## Cu11 Mn13 O32 (C2/m, #12)
r²SCAN+U results
ΔHf: -1.5 eV atom⁻¹

## C2 Ga1 In1 Mn4 (P6̄m2, #187)
DFT-r2SCAN results
ΔHf: -0.1 eV atom⁻¹

## Rh1 Zr5 (P4/mmm, #123)
DFT-r2SCAN results
ΔHf: -0.3 eV atom⁻¹

## Cu4 In8 Y1 (I4/mmm, #139)
DFT-r2SCAN results
ΔHf: -0.1 eV atom⁻¹